First-principles data

monoclinic P21/c HfO2 co-doped with Mg (3.12%) and Mo (3.12%) on the cation sublattice, stress-free, one quasi-random Hf30MgMoO64 cell | r²SCAN+rVV10 | Mg effective coordination number 6.0 | mean interatomic distance from Mg to its bonded neighbors 2.130 Å | Hf effective coordination number 6.7 | mean interatomic distance from Hf to its bonded neighbors 2.122 Å | Mo effective coordination number 6.0 | mean interatomic distance from Mo to its bonded neighbors 1.960 Å
antipolar Pbca-ZrO2 with 6.25% of the host cations replaced by magnesium and 3.12% of the oxygen sites left vacant to compensate, clamped to the polar phase's (001) plane at -2% biaxial strain, in its own lowest orientation, one quasi-random Zr30Mg2O62 cell | r²SCAN+rVV10 | Mg effective coordination number 5.7 | mean interatomic distance from Mg to its bonded neighbors 2.121 Å | Zr effective coordination number 6.6 | mean interatomic distance from Zr to its bonded neighbors 2.139 Å | O effective coordination number 3.4 | mean interatomic distance from O to its bonded neighbors 2.138 Å
rock-salt CaO supercell with 4 of its 16 Ca atoms replaced by Mg, one quasi-random cell, stress-free, space group Cm | r²SCAN+rVV10 (remark: not checked against measurements) | effective coordination number (ECoN) of Mg 5.7 | maximum Mg displacement from the ideal position 0.19 Å | maximum O displacement from the ideal position 0.16 Å
tetragonal (P42/nmc) Hf0.5Zr0.5O2 with Mg on 6.25% of the cation sites and Nb on 12.5% of the cation sites, stress-free, one quasi-random Hf13Zr13Nb4Mg2O64 cell | r²SCAN+rVV10 (remark: the tetragonal cell is distorted, and is tetragonal only on average) | Mg effective coordination number 5.4 | mean interatomic distance from Mg to its bonded neighbors 2.093 Å | O effective coordination number 3.1 | mean interatomic distance from O to its bonded neighbors 2.109 Å
non-polar o-HfO2 (Pbcn) containing Mg on 3.12% of the cation sites, charge-balancing vacancies on 1.56% of the O sites and excess uncompensated vacancies on 1.56% of the O sites, stress-free, one quasi-random Hf31MgO62 cell | r²SCAN+rVV10 | Mg effective coordination number 4.9 | mean interatomic distance from Mg to its bonded neighbors 2.035 Å | Hf effective coordination number 5.7 | mean interatomic distance from Hf to its bonded neighbors 2.076 Å | O effective coordination number 2.9 | mean interatomic distance from O to its bonded neighbors 2.077 Å